{"compound": "Tl2ZnSe4", "space_group": "P1", "system": "(110) surface", "method": "r²SCAN+rVV10", "ionisation energy I at the semilocal level [eV]": 4.99, "semilocal EA [eV]": 4.14}
{"compound": "antifluorite potassium hexachloroplatinate", "space_group": "Fm-3m, No. 225", "system": "(111) surface plane", "method": "r²SCAN+rVV10", "ionisation energy I at the semilocal level [eV]": 7.01, "semilocal EA [eV]": 5.02}
{"compound": "magnesium gallium selenide", "space_group": "I-42m, No. 121", "system": "(101) surface plane", "method": "r²SCAN+rVV10", "ionisation energy I at the semilocal level [eV]": 6.43, "semilocal EA [eV]": 4.66}
{"compound": "AuFO", "space_group": "C2/c, No. 15", "system": "(100) surface plane", "method": "r²SCAN+rVV10", "ionisation energy I at the semilocal level [eV]": 8.67, "semilocal EA [eV]": 7.37}
{"compound": "lithium zinc germanate", "space_group": "I-4, No. 82", "system": "(110) surface plane", "method": "r²SCAN+rVV10", "ionisation energy I at the semilocal level [eV]": 6.71, "semilocal EA [eV]": 2.97}
{"compound": "BiCl6Tl", "space_group": "C2/m, No. 12", "system": "(100) surface plane", "method": "r²SCAN+rVV10", "ionisation energy I at the semilocal level [eV]": 7.79, "semilocal EA [eV]": 6.01}
{"compound": "PbGeO3", "space_group": "R-3", "system": "(0001) surface", "method": "r²SCAN+rVV10", "ionisation energy I at the semilocal level [eV]": 4.90, "semilocal EA [eV]": 1.72}
{"compound": "S4SbTl3", "space_group": "I-43m, No. 217", "system": "(100) surface plane", "method": "r²SCAN+rVV10", "ionisation energy I at the semilocal level [eV]": 5.70, "semilocal EA [eV]": 4.32}
{"compound": "Al2CdPoTe3", "space_group": "Cm, No. 8", "system": "(001) surface plane", "method": "r²SCAN+rVV10", "ionisation energy I at the semilocal level [eV]": 4.89, "semilocal EA [eV]": 3.28}
{"compound": "chalcopyrite CuAlS2", "space_group": "I-42d", "system": "(101) surface", "method": "r2SCAN", "ionisation energy I at the semilocal level [eV]": 5.58, "semilocal EA [eV]": 3.33}
{"compound": "Ir2Sb2ThZr", "space_group": "Pmn2_1, No. 31", "system": "(010) surface plane", "method": "r²SCAN+rVV10", "ionisation energy I at the semilocal level [eV]": 3.52, "semilocal EA [eV]": 2.43}
{"compound": "Al3P2S2Tl", "space_group": "I-4m2, No. 119", "system": "(001) surface plane", "method": "r²SCAN+rVV10", "ionisation energy I at the semilocal level [eV]": 4.18, "semilocal EA [eV]": 2.11}
{"compound": "cubic boron nitride", "system": "(110) surface plane", "method": "r²SCAN+rVV10", "ionisation energy I at the semilocal level [eV]": 7.26, "semilocal EA [eV]": 2.27, "expt.": "BN (cubic, F-43m): electron affinity -0.3 eV"}
{"compound": "F4LiTl", "space_group": "I4_1/a, No. 88", "system": "(112) surface plane", "method": "r²SCAN+rVV10", "ionisation energy I at the semilocal level [eV]": 9.59, "semilocal EA [eV]": 6.13}
{"compound": "K3Cu3As2", "space_group": "R-3m", "system": "(0001) surface", "method": "r²SCAN+rVV10", "ionisation energy I at the semilocal level [eV]": 2.24, "semilocal EA [eV]": 0.89}
{"compound": "AgF6Li", "space_group": "P-31c, No. 163", "system": "(11-20) surface plane, atoms: as cut", "method": "r²SCAN+rVV10", "ionisation energy I at the semilocal level [eV]": 7.41, "semilocal EA [eV]": 5.43}
{"compound": "olivine-type InLiO4Si", "system": "(010) surface plane", "method": "r²SCAN+rVV10", "ionisation energy I at the semilocal level [eV]": 7.43, "semilocal EA [eV]": 3.41}
{"compound": "BaBiLi", "space_group": "P6_3/mmc, No. 194", "system": "(10-10) surface plane", "method": "r²SCAN+rVV10", "ionisation energy I at the semilocal level [eV]": 3.02, "semilocal EA [eV]": 2.25}
{"compound": "BiO2Tl", "space_group": "C2/c, No. 15", "system": "(010) surface plane", "method": "r2SCAN", "ionisation energy I at the semilocal level [eV]": 4.58, "semilocal EA [eV]": 2.82}
{"compound": "Br2In2O5Sr3", "space_group": "I4/mmm, No. 139", "system": "(001) surface plane", "method": "r²SCAN+rVV10", "ionisation energy I at the semilocal level [eV]": 6.11, "semilocal EA [eV]": 3.68}
{"compound": "AgAl2CuTe4", "space_group": "P-4m2, No. 115", "system": "(001) surface plane", "method": "r²SCAN+rVV10", "ionisation energy I at the semilocal level [eV]": 4.46, "semilocal EA [eV]": 3.21}
{"compound": "Tl2Cu2SiSe4", "space_group": "Ibam", "system": "(110) surface", "method": "r²SCAN+rVV10", "ionisation energy I at the semilocal level [eV]": 4.72, "semilocal EA [eV]": 4.11}
{"compound": "AgGaS4Sn", "space_group": "I-4, No. 82", "system": "(100) surface plane", "method": "r²SCAN+rVV10", "ionisation energy I at the semilocal level [eV]": 6.64, "semilocal EA [eV]": 4.72}
{"compound": "BaCdHg2S4", "space_group": "I222, No. 23", "system": "(010) surface plane", "method": "r²SCAN+rVV10", "ionisation energy I at the semilocal level [eV]": 6.76, "semilocal EA [eV]": 5.06}
{"compound": "As2O7Sn", "space_group": "C2/c, No. 15", "system": "(010) surface plane", "method": "r²SCAN+rVV10", "ionisation energy I at the semilocal level [eV]": 8.61, "semilocal EA [eV]": 5.14}
{"compound": "PbZn4Sn3O12", "space_group": "R3", "system": "(11-20) surface", "method": "r²SCAN+rVV10", "ionisation energy I at the semilocal level [eV]": 7.72, "semilocal EA [eV]": 6.39}
{"compound": "cadmium germanium phosphide chalcopyrite", "system": "(110) surface plane", "method": "r²SCAN+rVV10", "ionisation energy I at the semilocal level [eV]": 5.36, "semilocal EA [eV]": 4.06, "expt.": "CdGeP2 (chalcopyrite, I-42d): electron affinity 3.98 eV"}
{"compound": "CuLaPbS3", "space_group": "Pnma, No. 62", "system": "(001) surface plane, against: CdTe", "method": "r²SCAN+rVV10", "ionisation energy I at the semilocal level [eV]": 5.12, "semilocal EA [eV]": 3.41}
{"compound": "Tl3NbS4", "space_group": "I-43m", "system": "(110) surface", "method": "r²SCAN+rVV10", "ionisation energy I at the semilocal level [eV]": 5.58, "semilocal EA [eV]": 2.98}
{"compound": "Cu3Rb3Sb2", "space_group": "R-3m, No. 166", "system": "(0001) surface plane, atoms: as cut", "method": "r²SCAN+rVV10", "ionisation energy I at the semilocal level [eV]": 2.11, "semilocal EA [eV]": 0.65}
{"compound": "GaS4TlZn", "space_group": "I-4, No. 82", "system": "(100) surface plane", "method": "r²SCAN+rVV10", "ionisation energy I at the semilocal level [eV]": 6.82, "semilocal EA [eV]": 5.33}
{"compound": "vacancy-ordered double perovskite cesium hexabromopalladate(IV)", "system": "(111) surface plane, against: TiO2", "method": "r²SCAN+rVV10", "ionisation energy I at the semilocal level [eV]": 6.27, "semilocal EA [eV]": 5.54}